Computed values

At the RPBE level, normal Si-O bond near the interface of a-HfO2 on a-SiO2 (1.3 Å into the amorphous SiO2 from interface 1, total charge 0, reaction: Si-O + H2 → Si-H + H-O) (remark: one path at one site in one model; not checked against measurements) shows an initial-state energy, E_IS, with the lone neutral site and H2 in the gas phase as the energy zero of 0.30 eV and an apparent reaction barrier measured from the isolated neutral site and gaseous H2 of 4.16 eV.
According to DFT-r2SCAN, oxygen vacancy near the a-HfO2/a-In3GaZn2O8 interface (2.8 Å into the amorphous In3GaZn2O8 from interface 2, total charge 0, reaction: the O vacancy + H2 → 2 H on its cations) (remark: one path at one site in one model; not checked against measurements) has an initial-state energy, E_IS, with the lone neutral site and H2 in the gas phase as the energy zero of 0.67 eV, an apparent reaction barrier measured from the isolated neutral site and gaseous H2 of 1.31 eV and an energy of the reaction-path end point relative to the neutral site and H2 at infinite separation of 0.14 eV.